Computed values

When a scandium dopant on a calcium site (9-fold site) in Ga3Ni2Ca3 in P2_1/m, #11 (1 of 12 replaced) is calculated with r2SCAN+SOC, the density of electronic states g(E) within roughly 0.4 eV on either side of the Fermi level is 0.616 states/eV per atom.
When molybdenum monoboride in C2/c, #15 is calculated with optB86b-vdW, the density of electronic states g(E) within roughly 0.4 eV on either side of the Fermi level is 0.440 states/eV per atom.
When a neutral Nb vacancy in Ti2NbZn in P4/mmm (32-atom cell) is calculated with HSE06, the density of electronic states g(E) within roughly 0.4 eV on either side of the Fermi level is 0.815 states/eV per atom.
When an iron dopant on a rhodium site in NiPdRhZr in Pmmm, #47 (1 of 8 replaced) is calculated with r²SCAN, the density of electronic states g(E) within roughly 0.4 eV on either side of the Fermi level is 0.537 states/eV per atom, the spin polarization around the Fermi energy is -34.56 % and the largest local spin magnetic moment μ_spin is 2.870 μ_B.
When a sheet of GeSbTe3 is calculated with GGA-PBEsol, the density of electronic states g(E) within roughly 0.4 eV on either side of the Fermi level is 0.484 states/eV per atom.
We ran GGA-PBEsol on a neutral carbon vacancy in ScY2MgC in P4/mmm, #123 (30-atom supercell) and found that its density of electronic states g(E) within roughly 0.4 eV on either side of the Fermi level is 0.921 states/eV per atom.
When a neutral Ru vacancy in BaRuRhP2 in I-4m2 (25-atom cell) is calculated with HSE06, the density of electronic states g(E) within roughly 0.4 eV on either side of the Fermi level is 0.310 states/eV per atom.
We ran r2SCAN+rVV10 on a neutral titanium vacancy in Ti2Sr2O5 in P4/mmm, #123 (36-atom supercell) and found that its density of electronic states g(E) within roughly 0.4 eV on either side of the Fermi level is 0.308 states/eV per atom.
When Mg3Sc9O2 in P-3m1 is calculated with HSE06, the density of electronic states g(E) within roughly 0.4 eV on either side of the Fermi level is 0.659 states/eV per atom.
We ran HSE06+D3(BJ) on Lu substituting for Hf in HfVS4 in P-3m1 (1 in 6) and found that its density of electronic states g(E) within roughly 0.4 eV on either side of the Fermi level is 0.127 states/eV per atom, its spin polarization around the Fermi energy is 24.83 %, its net spin magnetisation per cell is 5.928 μ_B and its largest local spin magnetic moment μ_spin is 1.162 μ_B.
When W5Ta3 in R32, #155 is calculated with r²SCAN, the density of electronic states g(E) within roughly 0.4 eV on either side of the Fermi level is 0.724 states/eV per atom and the mixing enthalpy (reference states: W and Ta, both in space group Pm-3n) is -37.66 meV per atom.
We ran r²SCAN on WCo2Pt in Cmcm and found that its density of electronic states g(E) within roughly 0.4 eV on either side of the Fermi level is 0.897 states/eV per atom.
We ran optB88-vdW on NiPtV6 in Pm-3, #200 and found that its density of electronic states g(E) within roughly 0.4 eV on either side of the Fermi level is 1.281 states/eV per atom.
We ran HSE06 on Pt3Rh8 in C2/m, #12 and found that its density of electronic states g(E) within roughly 0.4 eV on either side of the Fermi level is 1.043 states/eV per atom.
When a neutral scandium vacancy (13-fold site) in Al3Sc9N2 in P-3m1, #164 (28-atom supercell) is calculated with r2SCAN+rVV10, the density of electronic states g(E) within roughly 0.4 eV on either side of the Fermi level is 0.674 states/eV per atom.
When a phosphorus dopant on a nitrogen site in Ga2Ta3N in P4_132, #213 (doped with 25% phosphorus) is calculated with r²SCAN (remark: doubtful: the average over energy may be far from the value at the Fermi level itself, and can even change the other way), the density of electronic states g(E) within roughly 0.4 eV on either side of the Fermi level is 0.395 states/eV per atom.
When a gallium dopant on a germanium site in Ti3Ge in I4/mmm, #139 (1 of 9 replaced) is calculated with r²SCAN, the density of electronic states g(E) within roughly 0.4 eV on either side of the Fermi level is 0.981 states/eV per atom.
We ran r²SCAN on a neutral As interstitial in Bi4As3 in R-3m (28-atom cell) and found that its density of electronic states g(E) within roughly 0.4 eV on either side of the Fermi level is 0.483 states/eV per atom.
We ran r²SCAN on an yttrium dopant on a terbium site in InCu4Tb in F-43m, #216 (1 of 4 replaced) and found that its density of electronic states g(E) within roughly 0.4 eV on either side of the Fermi level is 0.267 states/eV per atom, its spin polarization around the Fermi energy is -39.12 %, its net spin magnetisation per cell is 18.04 μ_B and its largest local spin magnetic moment μ_spin is 5.850 μ_B.
We ran HSE12s on a hafnium dopant on a scandium site in AuPdSc2 in P4/mmm, #123 (1 of 16 replaced) and found that its density of electronic states g(E) within roughly 0.4 eV on either side of the Fermi level is 0.533 states/eV per atom.
When Ti3Nb2HfC6 in C2/m, #12 is calculated with r²SCAN, the density of electronic states g(E) within roughly 0.4 eV on either side of the Fermi level is 0.259 states/eV per atom.
We ran HSE12 on a carbon dopant on a selenium site (site 1 of 4) in 4Hc-tantalum(IV) selenide (1 of 24 replaced) and found that its density of electronic states g(E) within roughly 0.4 eV on either side of the Fermi level is 0.473 states/eV per atom.
When a molybdenum dopant on a niobium site in a sheet of NbAsSe5 (1 of 4 replaced) is calculated with r²SCAN, the density of electronic states g(E) within roughly 0.4 eV on either side of the Fermi level is 0.302 states/eV per atom.
When Pt substituting for Pd (site 3 of 5) in WPd12Sn3 in P4/mmm (8.33% Pt) is calculated with r2SCAN+SOC, the density of electronic states g(E) within roughly 0.4 eV on either side of the Fermi level is 0.479 states/eV per atom.
We ran GGA-PBEsol on neutral aluminum on the ruthenium site (site 2 of 3) in Al4Ir3Ru3Ti2 in Imm2, #44 (24-atom supercell) and found that its density of electronic states g(E) within roughly 0.4 eV on either side of the Fermi level is 0.207 states/eV per atom.
We ran HSE03 on Y4Bi3 in I-43d and found that its density of electronic states g(E) within roughly 0.4 eV on either side of the Fermi level is 0.891 states/eV per atom.
When HfMoGe in Pnma is calculated with BEEF-vdW, the density of electronic states g(E) within roughly 0.4 eV on either side of the Fermi level is 0.476 states/eV per atom.
When Ti substituting for Mo (site 1 of 4) in NbMo7 in P4/mmm (1 in 28) is calculated with GGA-PBEsol, the density of electronic states g(E) within roughly 0.4 eV on either side of the Fermi level is 0.525 states/eV per atom.
We ran HSE03 on PdPt2Ti2 in P4/mbm, #127 and found that its density of electronic states g(E) within roughly 0.4 eV on either side of the Fermi level is 0.432 states/eV per atom.
We ran HSE06 on a germanium dopant on an indium site (site 3 of 5) in Ga2In5As2Sb5 in Cm, #8 (1 of 15 replaced) and found that its density of electronic states g(E) within roughly 0.4 eV on either side of the Fermi level is 0.094 states/eV per atom.
We ran GGA-PBEsol on Pb substituting for Ti in TiCo in Pm-3m (1 in 16) and found that its density of electronic states g(E) within roughly 0.4 eV on either side of the Fermi level is 1.100 states/eV per atom, its spin polarization around the Fermi energy is 9.41 % and its largest local spin magnetic moment μ_spin is 0.862 μ_B.
We ran GGA-PBEsol on HfRh2Ga in I4/mmm and found that its density of electronic states g(E) within roughly 0.4 eV on either side of the Fermi level is 0.285 states/eV per atom.